1. AlCuHg₂S₄ (I4̄, tetragonal), interstitial oxygen: the study of a defect (r2SCAN, against HSE06's band edges) E_form (mid-gap Fermi level, growth conditions favoring the defect) 2.52 eV, energy to form the interstitial from its elemental reservoir at a mid-gap Fermi level -0.81 eV
2. Na₂O₃Re (C2/m, monoclinic): HSE06 calculated band-gap energy 3.16 eV
3. AlO₅Ti₂ (Cmcm, orthorhombic): r2SCAN+rVV10 V/N 10.8 Å³ per atom
4. BiLaSe(001) (P4/nmm, tetragonal): r2SCAN r2SCAN E_ads(H₂, molecular) -0.12 eV
5. Ge₃Se₂Te (P3̄m1, trigonal): r2SCAN+rVV10 magnetic moment per atom 0.00 μ_B/atom
6. Cl₆GdNa₂Tl (P2₁, monoclinic): r2SCAN+U ΔSCF, scaled to measurement estimated energy of the first Ce³⁺ 4f–5d absorption band 3.63 eV
7. Ba₃S₇Zr₂(001) (I4/mmm, tetragonal): r2SCAN ionisation energy 4.60 eV
8. Al₃CaMg (I4̄m2, tetragonal): r2SCAN V/N 22.2 Å³ per atom
9. CaGe₂Pd₅ (Immm, orthorhombic): r2SCAN density 8.61 g cm⁻³, E_compound − E_competing phases 28 meV atom⁻¹, cohesive energy per atom 4.42 eV per atom, D(E_F) 0.40 per eV per atom
10. K₂S₄Zn₃ (Ibam, orthorhombic): r2SCAN ΔH_f -1.15 eV per atom
11. Mg2CdSe3 (Cc): DD-RSH-CAM with spin-orbit coupling calculated band-gap energy 3.54 eV
12. Fe₃Ni₄ (I4/mmm, tetragonal): r2SCAN density 8.62 g cm⁻³, E_compound − E_competing phases 61 meV atom⁻¹, cohesive energy per atom 4.71 eV per atom, D(E_F) 0.74 per eV per atom
13. chalcopyrite-type P₂SiZn: derived from HSE06, and from the study of doping limits (r2SCAN+rVV10, against HSE06's band edges) energy difference between the n-type and p-type doping limits 2.10 eV
14. ordered Mg₀.₇₅Zn₀.₂₅Te (P4̄3m, cubic): r2SCAN+rVV10 elastic shear modulus 15 GPa, Young's modulus E 40 GPa
15. In2Ge2O7 (Fd-3m): r2SCAN+rVV10 density 7.05 g cm⁻³, E_compound − E_competing phases -16 meV atom⁻¹, cohesive energy per atom 4.95 eV per atom
16. Cs₂F₄Hg(101) (I4/mmm, tetragonal): r2SCAN+rVV10 surface formation energy 0.40 J/m2
17. NaCN2H (Pbcm): r2SCAN+rVV10 ΔH_f -0.37 eV per atom
18. AsCaCu (P6₃/mmc, hexagonal): r2SCAN V/N 19.8 Å³ per atom
19. Cu₂GaY₃ (Cmcm, orthorhombic): r2SCAN density 5.75 g cm⁻³, E_compound − E_competing phases 39 meV atom⁻¹, cohesive energy per atom 4.21 eV per atom, D(E_F) 0.75 per eV per atom
20. NdGa3 (P63/mmc): r2SCAN (remark: 4f moments left out) magnetic moment per atom 0.00 μ_B/atom
21. CuZn2GaTe4 (I-42m): the study of doping limits (r2SCAN+rVV10, against HSE06's band edges) n-type doping limit (E_CBM − E_F) 0.906 eV, p-type dopability limit above the valence band edge 0.04 eV
22. In₂NZr₃ (P4₁32, cubic): r2SCAN (remark: the magnetic order is undecided) magnetic moment per atom 0.07 μ_B/atom
23. O₂RaSc₂ (I4/mmm, tetragonal): r2SCAN+rVV10 magnetic moment per atom 0.00 μ_B/atom
24. SrBi2O6 (P-31m): r2SCAN elongation of the Wulff shape 1, ECS flatness 1.23, weighted surface energy of the Wulff shape 0.79 J/m2, nanoparticle formation energy (size 5 nm) -1.390 eV per atom, sphericity Ψ of the equilibrium particle shape 0.92